Calculated properties

monoclinic zirconium(IV) oxide, Hf–Ti defect pair (HfZr–TiZr), charge -1, spin 1/2, about C1 symmetry, nucleus: O with 1 Hf at 2.12 Å, 1 Ti at 2.18 Å and 2 Zr at 2.23 Å, 2.18 Å from the atom with the most spin / HSE06 hybrid DFT / smallest-magnitude principal value of the ¹⁷O hyperfine tensor -2.60 MHz / ¹⁷O A-tensor eigenvalue of intermediate magnitude 3.19 MHz / ¹⁷O HFC principal value Aii (greatest in magnitude) 4.13 MHz / core spin-polarisation contribution to A_iso(¹⁷O) 0.39 MHz
α-aluminum(III) oxide (space group R-3c, #167), Zr–H defect pair (Zr_{Al}–H_{i}), charge -1, spin 1/2, about C1 symmetry, nucleus: O with 3 Al at 1.81 to 1.90 Å and 1 Zr at 2.11 Å, 2.11 Å from the atom with the most spin / HSE06 hybrid DFT / smallest-magnitude principal value of the ¹⁷O hyperfine tensor 6.75 MHz / ¹⁷O A-tensor eigenvalue of intermediate magnitude -8.35 MHz / ¹⁷O HFC principal value Aii (greatest in magnitude) 8.40 MHz / core spin-polarisation contribution to A_iso(¹⁷O) 2.68 MHz
hafnium zirconate (space group Pc, #7), W replacing Hf (WHf), polar orthorhombic phase, Hf and Zr in alternate (001) planes, charge +1, spin 1/2, about C1 symmetry, nucleus: O with 1 W at 1.93 Å, 1 Hf at 2.23 Å and 1 Zr at 2.24 Å, 1.93 Å from the atom with the most spin / HSE06 hybrid DFT / smallest-magnitude principal value of the ¹⁷O hyperfine tensor 8.13 MHz / ¹⁷O A-tensor eigenvalue of intermediate magnitude 10.4 MHz / ¹⁷O HFC principal value Aii (greatest in magnitude) -19.1 MHz / core spin-polarisation contribution to A_iso(¹⁷O) 5.09 MHz